{"compound": "InSb3", "space_group": "P4/nmm", "method": "r2SCAN+rVV10", "calculated band gap [eV]": 0.00}